compound	symmetry	case	method	remark	result
wurtzite AlN	P63mc	C on N's site next to O on N's site, charge -1, spin 1/2, about Cs symmetry, nucleus: O with 4 Al at 1.84 to 2.03 Å, part of the defect, 2.02 Å from the atom with the most spin	r2SCAN on HSE06 geometries	this charge is never the stable one	¹⁷O C_Q -0.32 MHz; integrated spin magnetization in the atom's Voronoi volume 0.102 electrons
cubic Y2O3	Ia-3	F on O's site next to F on O's site, charge -1, spin 1/2, about C1 symmetry, nucleus: O with 4 Y at 2.22 to 2.28 Å, 3.97 Å from the atom with the most spin	r2SCAN on HSE06 geometries	the sign means little, as η is near 1	¹⁷O C_Q -0.87 MHz
monoclinic ZrO2	P21/c	Ca on Zr's site next to Ta on Zr's site, charge -2, spin 1/2, about C1 symmetry, nucleus: O with 1 Zr at 1.98 Å, 1 Ta at 2.00 Å and 1 Ca at 2.35 Å, 2.0 Å from the atom with the most spin	DFT-HSE06	the sign means little, as η is near 1	¹⁷O C_Q -1.76 MHz; EFG asymmetry parameter η 0.94
ordered Hf0.5Zr0.5O2	Pc, no. 7	N(O)–N(O), polar orthorhombic phase, Hf and Zr in alternate (001) planes, charge +3, spin 1/2, on the O site with 2 Hf and 1 Zr at a mean 2.11 Å and the O site with 2 Hf and 2 Zr at a mean 2.19 Å, about C1 symmetry, nucleus: O with 1 Hf at 2.01 Å and 2 Zr at 2.05 to 2.13 Å, 2.89 Å from the atom with the most spin	r2SCAN on HSE06 geometries	the sign means little, as η is near 1	¹⁷O C_Q 0.95 MHz